[PET-OMAD-S (machine-learned potential)] RbLiMgSe₂ (I4̄m2): volume = 25.5 Å3/atom
[r2SCAN] LaRu₂In₂B (P4/mmm): volume = 18.7 Å3/atom
[HSE06] K₂CdBr₂Cl₂ (C2/m): volume = 31.4 Å3/atom
[LDA] Sn6GeSi3 (R3m): volume = 28.4 Å3/atom
[r2SCAN+SOC] CrMo₃Ru₂ (R3̄m), -1.2% equibiaxial strain in (112̄0): volume = 14.4 Å3/atom
[r2SCAN+rVV10+SOC] MgTlBiCl₆ (P312), +2.4% equibiaxial strain in (112̄0): volume = 30.4 Å3/atom
[PET-OMat-S (machine-learned potential)] Hf₂ZnN (P6₃/mmc): volume = 15.8 Å3/atom
[r2SCAN+D3(BJ)] Nb₃SeO₈ (C2/m): volume = 13.0 Å3/atom
[PBEsol] Ag₂CaSrCl₆ (R3): volume = 25.8 Å3/atom
[HSE12s] Au₂Al (Fm3̄m): volume = 18.3 Å3/atom
[HSE06] SrPb₄Se₅ (Immm): volume = 29.7 Å3/atom
[PET-MAD-S 1.6 (machine-learned potential)] SrN6 (Fddd), at 7.5 GPa: volume = 13.0 Å3/atom
[LDA] NiZnAs (F4̄3m): volume = 14.2 Å3/atom
[SevenNet-0 (machine-learned potential)] Ag₃ZrF₇ (Cm): volume = 16.2 Å3/atom
[rVV10] Al2S2ClBr (Cm): volume = 25.0 Å3/atom
[HISS] Ag3NiIn2 (Pm) (remark: doubtful: it relaxed to a cell whose proportions differ from the given one's by over 8%): volume = 17.5 Å3/atom
[HISS] YSbO4 (I41/a): volume = 12.4 Å3/atom
[r2SCAN+rVV10] HfZr2PbO8 (I-42m), at 2.5 GPa: volume = 11.4 Å3/atom
[PET-OMAD-S (machine-learned potential)] InGa₂Al₃As₄Sb₂ (Cm): volume = 25.6 Å3/atom
[r2SCAN+SOC] Ta₂W (I4/mmm): volume = 17.2 Å3/atom
[HSE06] CoNiVSi₃ (I2₁2₁2₁): volume = 12.8 Å3/atom
[PBEsol] Sc₂GaAlN₄ (I4̄), +2.4% equibiaxial strain in (001): volume = 12.6 Å3/atom
[MACE-MPA-0 (machine-learned potential)] BaSrPd2As2 (P-3m1): volume = 25.2 Å3/atom
[PBEsol] MnGa (Cmcm): volume = 13.1 Å3/atom
[PET-OMAD-S (machine-learned potential)] AuIn₂SbTe₂ (I4̄m2): volume = 33.4 Å3/atom
[PBEsol+D3(BJ)] BaSr₂Ca₃ (P4/mmm): volume = 44.1 Å3/atom
[SevenNet-l3i5 (machine-learned potential)] IrCo₂Al₃ (P4/mmm): volume = 12.3 Å3/atom
[PBEsol] Co₄N (tetracobalt nitride) (Pm3̄m), under uniaxial strain of -1% in the [111] direction: volume = 9.9 Å3/atom
[PET-OMat-S (machine-learned potential)] HfTiZnIn (P4mm): volume = 18.7 Å3/atom
[HSE06] Ag₃SbO₄ (P4̄3n): volume = 15.9 Å3/atom
[r2SCAN] TiTa₃ (Cmcm): volume = 17.8 Å3/atom
[r2SCAN] TiHf₂Nb₃C₃ (R3): volume = 14.6 Å3/atom